Simulation summary

corundum (Al₂O₃), Mg at the Al position neighboring Mg at the Al position, charge -1, spin 1/2, about C1 symmetry, nucleus: O with 4 Al at 1.87 to 2.02 Å, 2.51 Å from the atom with the most spin
functional: DD-PBE0 on HSE06 geometries
remark: the sign means little, as η is near 1
¹⁷O quadrupole coupling constant: -1.00 MHz

monoclinic HfO₂, C at the O position neighboring Ta at the Hf position, charge 0, spin 1/2, on the O site with 4 Hf at a mean 2.20 Å, about C1 symmetry, nucleus: O with 3 Hf at 2.04 to 2.15 Å, 2.9 Å from the atom with the most spin
functional: r2SCAN on HSE06 geometries
remark: this charge is never the stable one
¹⁷O quadrupole coupling constant: -0.56 MHz
net unpaired spin inside the atomic Voronoi polyhedron: 0.029 electrons